Computed values

r2SCAN predicts that an O atom (bonded to 2 In and 1 Ga; to 2 In and 2 Ga without the defect; 2.53 Å from the defect) at an O vacancy (charge +2; the missing O was bonded to 1 In and 2 Ga; nearest metals In at 2.1 Å, Ga at 2.6 Å, Ga at 2.6 Å, In at 3.3 Å and Zn at 3.4 Å) in reduced-density amorphous InGaZnO₄ (ρ = 5.53 g cm⁻³) (remark: not checked against measurements; a learned potential made the glass; without the cell's charged background, about 0.2 eV higher per unit of positive charge; with the core hole its sign may differ) has an initial-state O 1s binding-energy shift (relative to its element's mean in the defect-free film) of 0.28 eV and an initial-state O 1s binding-energy shift (relative to the same atom without the defect) of -0.04 eV.